Compound, Symmetry, Method, Result, lab value
Zr2HCl2, "C2/m, #12", r2SCAN meta-GGA, root-mean-square band velocity at EF 4.72 10⁵ m/s; ratio of the largest to the intermediate plasma frequency (r2SCAN) 1.4, -
Ti2RuRh, Fm-3m, r2SCAN meta-GGA, net magnetic moment μ 0.00 μB per atom, -
Bi2Cd2S3I4, P-3m1, HSE06 hybrid DFT, calculated band gap 1.21 eV, -
lanthanum nickel iodide (La2Ni2I), "Ama2, #40", r2SCAN meta-GGA, volume per atom 26.4 Å3/atom, -
intermetallic Pd2Ga, "Pnma, #62", "a learned potential, quasi-harmonic to first order, on a structure that the potential relaxed and DFT didn't", thermal expansion coefficient along the c axis at room temperature from a machine-learned potential 12.4 ×10⁻⁶ K⁻¹, -
barium iridium hydride (Ba3Ir2H12), "P-3m1, #164", r2SCAN+rVV10, E_form -0.67 eV atom⁻¹, -
cuprite cuprous oxide, -, r2SCAN meta-GGA, E_form -0.49 eV atom⁻¹, formation enthalpy -169 kJ/mol (298 K)
monoclinic indium monoselenide, -, r2SCAN+rVV10, calculated minimum vertical gap between the valence and conduction bands 1.55 eV, "InSe (rhombohedral, R3m): smallest direct gap 1.35 eV"
intermetallic HfRuSn, "P-62m, #189", r2SCAN meta-GGA, volumetric mass density 12.01 g/cm3; formation energy with respect to competing phases 37 meV atom⁻¹; cohesive energy (E_coh) 5.87 eV atom⁻¹; DOS(EF) 0.29 per eV per atom, -
barium hydride bromide (BaHBr), "P4/nmm, #129", r2SCAN meta-GGA, mean refractive index change per unit pressure 17.85 10⁻³ per GPa; maximum stress-optic coefficient 7.32 per TPa; max. AOFM for longitudinal acoustic waves 14.9 10⁻¹⁵ s³/kg, -
AlVO4, Cmcm, r2SCAN+rVV10, volume per atom 10.6 Å3/atom, -
thorium nickel silicide (ThNiSi), "P63/mmc, #194", r2SCAN meta-GGA, volume per atom 19.4 Å3/atom, -